Computed values

Task: estimate the r²SCAN+rVV10 result for Ti3O5 (No. 12).
Answer: elongation of the equilibrium shape 1.05, flatness of the equilibrium shape 1.121, share of the equilibrium shape on its main form of face 34 %, mean surface energy of the equilibrium shape 1.21 J/m², formation energy of a 5 nm particle -3.171 eV per atom and sphericity of the equilibrium shape 0.89

Task: estimate the DFT-r2SCAN result for FeCo4Ni4 (I4/mmm).
Answer: elongation of the equilibrium shape 1.028, flatness of the equilibrium shape 1, share of the equilibrium shape on its main form of face 54 %, mean surface energy of the equilibrium shape 2.38 J/m², formation energy of a 5 nm particle 0.184 eV per atom and sphericity of the equilibrium shape 0.95

Task: estimate the DFT-r2SCAN result for Zr3ON (No. 148).
Answer: elongation of the equilibrium shape 1, flatness of the equilibrium shape 1, mean surface energy of the equilibrium shape 1.844 J/m², formation energy of a 5 nm particle -1.743 eV per atom and sphericity of the equilibrium shape 0.95

Task: estimate the r²SCAN+rVV10 result for AgCu2AsTe4 (No. 121) (remark: with most of the surface rearranged).
Answer: elongation of the equilibrium shape 1.01, flatness of the equilibrium shape 1, share of the equilibrium shape on its main form of face 29 %, mean surface energy of the equilibrium shape 0.423 J/m², formation energy of a 5 nm particle 0.068 eV per atom and sphericity of the equilibrium shape 0.97

Q: What does r²SCAN+rVV10 give for Cs2GeTe4 (No. 62)?
A: The elongation of the equilibrium shape is 1.43, the flatness of the equilibrium shape is 1.041, the share of the equilibrium shape on its main form of face is 40 %, the mean surface energy of the equilibrium shape is 0.30 J/m², the formation energy of a 5 nm particle is -0.631 eV per atom and the sphericity of the equilibrium shape is 0.91.

Q: What does r²SCAN+rVV10 give for Nb3O (No. 167)?
A: The elongation of the equilibrium shape is 1.05, the flatness of the equilibrium shape is 1, the mean surface energy of the equilibrium shape is 2.152 J/m², the formation energy of a 5 nm particle is -0.749 eV per atom and the sphericity of the equilibrium shape is 0.95.

Task: estimate the DFT-r2SCAN result for Zr3Si2 (No. 127).
Answer: elongation of the equilibrium shape 1, flatness of the equilibrium shape 1.03, mean surface energy of the equilibrium shape 2.037 J/m², formation energy of a 5 nm particle -0.632 eV per atom and sphericity of the equilibrium shape 0.96

Task: estimate the r²SCAN+rVV10 result for EuNi4As2 (No. 136).
Answer: elongation of the equilibrium shape 1.02, flatness of the equilibrium shape 1, mean surface energy of the equilibrium shape 1.531 J/m², formation energy of a 5 nm particle -0.396 eV per atom and sphericity of the equilibrium shape 0.96

Q: What does DFT-r2SCAN give for Ca3Rh4Ga4 (No. 217)?
A: The elongation of the equilibrium shape is 1, the flatness of the equilibrium shape is 1, the share of the equilibrium shape on its main form of face is 41 %, the mean surface energy of the equilibrium shape is 1.28 J/m², the formation energy of a 5 nm particle is -0.545 eV per atom and the sphericity of the equilibrium shape is 0.99.

Q: What does r²SCAN+rVV10 give for Hg4ZnTeS4 (No. 119)?
A: The elongation of the equilibrium shape is 1, the flatness of the equilibrium shape is 1.35, the share of the equilibrium shape on its main form of face is 36 %, the mean surface energy of the equilibrium shape is 0.33 J/m², the formation energy of a 5 nm particle is -0.235 eV per atom and the sphericity of the equilibrium shape is 0.89.

Task: estimate the r²SCAN+rVV10 result for Ba6Fe8S15 (No. 87).
Answer: elongation of the equilibrium shape 1.165, flatness of the equilibrium shape 1, share of the equilibrium shape on its main form of face 26 %, mean surface energy of the equilibrium shape 0.68 J/m², formation energy of a 5 nm particle -1.275 eV per atom and sphericity of the equilibrium shape 0.96

Q: What does r²SCAN+rVV10 give for IrTe2 (No. 12)?
A: The elongation of the equilibrium shape is 1.26, the flatness of the equilibrium shape is 1.167, the share of the equilibrium shape on its main form of face is 29 %, the mean surface energy of the equilibrium shape is 0.86 J/m², the formation energy of a 5 nm particle is -0.170 eV per atom and the sphericity of the equilibrium shape is 0.91.

Task: estimate the DFT-r2SCAN result for cubic Laves phase CaIr2.
Answer: elongation of the equilibrium shape 1, flatness of the equilibrium shape 1, share of the equilibrium shape on its main form of face 40 %, mean surface energy of the equilibrium shape 1.776 J/m², formation energy of a 5 nm particle -0.280 eV per atom and sphericity of the equilibrium shape 0.97

Q: What does r²SCAN+rVV10 give for Sc8VN6 (R-3)?
A: The elongation of the equilibrium shape is 1, the flatness of the equilibrium shape is 1.234, the mean surface energy of the equilibrium shape is 1.56 J/m² and the formation energy of a 5 nm particle is -1.513 eV per atom.

Q: What does DFT-r2SCAN give for Sc2Ti2O7 (No. 12)?
A: The elongation of the equilibrium shape is 1.01, the flatness of the equilibrium shape is 1.08, the share of the equilibrium shape on its main form of face is 30 %, the mean surface energy of the equilibrium shape is 1.116 J/m², the formation energy of a 5 nm particle is -3.443 eV per atom and the sphericity of the equilibrium shape is 0.93.

Q: What does r²SCAN+rVV10 give for SrInF5 (No. 15)?
A: The elongation of the equilibrium shape is 1.13, the flatness of the equilibrium shape is 1.09, the share of the equilibrium shape on its main form of face is 21 %, the mean surface energy of the equilibrium shape is 0.72 J/m², the formation energy of a 5 nm particle is -3.435 eV per atom and the sphericity of the equilibrium shape is 0.93.